Simulation summary

Crystal	Case	Method	Remark	Result
amorphous In-Ga-Zn-O (In:Ga:Zn = 2:1:2)	Zn atom (bonded to 5 O; to 4 O without the defect; 2.71 Å from the defect) at an O vacancy holding one H (charge -1; as H on metal; the missing O was bonded to 2 In and 2 Zn; nearest metals In at 2.0 Å, Zn at 2.0 Å, In at 2.1 Å, Zn at 2.3 Å and Ga at 3.4 Å)	DFT-r2SCAN	such values missed their lab check; a learned potential made the glass; it may ionize in a larger cell; metals trap two of the electrons, and in HSE06 such forms are almost never as stable as charge +1	QCC C_Q for Zn-67 11.4 MHz; η (EFG) 0.55
amorphous In-Ga-Zn-O (In:Ga:Zn = 5:1:6)	Zn atom (bonded to 4 O; 3.55 Å from the defect) at an O vacancy (charge 0; the missing O was bonded to 1 In and 2 Zn; nearest metals In at 1.3 Å, Zn at 1.7 Å, Zn at 2.7 Å, Zn at 2.8 Å and Zn at 3.2 Å)	LAK on r2SCAN geometries	such values missed their lab check; a learned potential made the glass; includes a lasting rearrangement of the glass	QCC C_Q for Zn-67 25.6 MHz
a-GaZnO (Ga:Zn = 1:1)	Zn atom (bonded to 4 O; 3.10 Å from the defect) at interstitial H (charge +1; as a hydroxyl; nearest metals Ga at 2.4 Å, Ga at 2.5 Å, Zn at 2.8 Å, Zn at 2.8 Å and Ga at 3.0 Å)	LAK on r2SCAN geometries	such values missed their lab check; a learned potential made the glass	QCC C_Q for Zn-67 5.8 MHz
a-InZnO (In:Zn = 2:1)	Zn atom (bonded to 4 O; 3.67 Å from the defect) at an O vacancy holding two H (charge 0; as two H on metals; the missing O was bonded to 3 In and 1 Zn; nearest metals In at 2.0 Å, In at 2.1 Å, In at 2.4 Å, Zn at 2.7 Å and In at 3.3 Å)	DFT-r2SCAN	such values missed their lab check; a learned potential made the glass	QCC C_Q for Zn-67 23.6 MHz; η (EFG) 0.18